Simulation summary

Task: estimate the r2SCAN on HSE06 geometries result for N on O's site next to interstitial F in bixbyite In2O3 [Ia-3] (charge -1, spin 1/2, about C1 symmetry, nucleus: In with 5 O at 2.12 to 2.27 Å and 1 F at 2.22 Å, 2.57 Å from the atom with the most spin) (remark: a lower, rearranged state exists; the isotropic part lacks core polarization).
Answer: Fermi contact hyperfine parameter a of ¹¹⁵In -218 MHz and ¹¹⁵In anisotropic HF coupling A_aniso (A∥ = A_iso + 2A_aniso) 10.6 MHz